## H loss from Ni(CH2CHCH2)2* to give Ni(CH2CHCH2)(CH2CCH2)* and H* on the Si-terminated (111) facet of NiSi2 already carrying 15.6 Si adatoms per nm², 1.15 nm² surface supercell
optB88-vdW//rev-vdW-DF2 results
remark: the same calculation in rev-vdW-DF2 missed its lab check on clean surfaces' barriers; the barrier may be too low, as DFT didn't follow the whole path
intrinsic activation energy of the surface step, from the adsorbed reactant: 1.91 eV
transition-state energy relative to the gas-phase reactant: -0.18 eV
TS energy shift, covered minus clean surface, gas-referenced: 1.35 eV

## 4H-SiC (P63mc), P on Si's site next to vanadium (V, which isn't a vacancy) on Si's site, 4H polytype, charge +1, spin 1/2, on the quasi-cubic site of Si and the quasi-cubic site of Si, about C1 symmetry, nucleus: Si with 4 C at 1.88 to 1.89 Å, 3.06 Å from the atom with the most spin
PBEsol on HSE06 geometries results
local spin population from Voronoi analysis: 0.010 electrons

## α-Al2O3 (R-3c), W on Al's site, net spin 0 μB at charge -3 and 1 μB at charge -4
DD-r²SCAN results
remark: one charge is never the lowest (negative U); a lower electronic state was found; an unsure charge correction; one vibration describes it poorly; a lower state was found; such values missed their lab check
HR factor, q = -3, starting at the q = -4 geometry: 40
effective phonon energy ħΩ in charge state -3, along the -3/-4 configuration coordinate: 42 meV
effective phonon energy ħΩ in charge state -4, along the -3/-4 configuration coordinate: 47 meV

## exchange reaction Al(CH3)2Cl(g) + SnCl4(g) → Al(CH3)Cl2(g) + Sn(CH3)Cl3(g)
transition-state theory with Eckart tunneling on ωB97M-V//ωB97X-D3(BJ) results
remark: not checked against measurements; overstated, as the saddle lies below the reactants
decadic logarithm of the fraction of reactive collisions in the infinite-pressure limit at 100 °C: -6.0
decadic logarithm of the fraction of reactive collisions in the infinite-pressure limit at 200 °C: -6.0
decadic logarithm of the fraction of reactive collisions in the infinite-pressure limit at 300 °C: -5.9
decadic logarithm of the fraction of reactive collisions in the infinite-pressure limit at 400 °C: -5.9

## a free-standing (110) film of 8 cation layers cut from rutile (P42/mnm) GeO2, bare
r²SCAN+rVV10 results
remark: not checked against measurements
average nearest-neighbour bond length in cation plane 1 counted inwards from the surface (mean of upper and lower faces): 1.871 angstrom
average nearest-neighbour bond length in cation plane 2 counted inwards from the surface (mean of upper and lower faces): 1.887 angstrom
average nearest-neighbour bond length in cation plane 3 counted inwards from the surface (mean of upper and lower faces): 1.887 angstrom
average nearest-neighbour bond length in cation plane 4 counted inwards from the surface (mean of upper and lower faces): 1.887 angstrom

## ZnO (P63mc) with Ti on 6.25% of the Zn sites (2.6×10²¹ cm⁻³), periodic array of neutral dopants, at the undoped r2SCAN lattice, site symmetry m, no spin-orbit coupling
r2SCAN meta-GGA results
remark: not checked against measurements; another form is close in energy, and other methods may prefer it
VBM shift upon doping, with host-core alignment: -0.023 eV
unfolded weight at the valence band edge Ev: 74 %
proportion of the VBM wavefunction residing on Ti: 0.2 %
VB edge exchange splitting (minority spin minus majority spin): 0.002 eV
doping-induced conduction band edge shift (aligned at the host cores): 0.006 eV
spectral weight retained by the conduction band edge: 96 %

## α-cristobalite SiO2(101) with 4.9 Cl per nm², O atom (in O3; bonded to O, and to Cl of the surface) of reacted O3 (turned into ClO3 (with Cl from the slab, on Si)), coverage 0.61 per nm²
r²SCAN+rVV10 results
remark: other products may be lower
r(O-O): 1.29 angstrom
O–Cl bond length to the surface: 1.82 angstrom
height h above the top non-H atom of the adsorbate-free slab: 1.1 angstrom

## cubic CoSi2 (cobalt disilicide) (Fm-3m), Ir atom occupying a Co lattice site, chemical potentials bounded by the elemental phases or spontaneous vacancy formation, competing compounds not considered
optB86b-vdW on r²SCAN geometries results
remark: not checked against measurements
solution energy of Ir under Co-rich conditions, relative to bulk Ir: 0.21 eV
solution energy of Ir under Si-rich conditions, relative to bulk Ir: -1.14 eV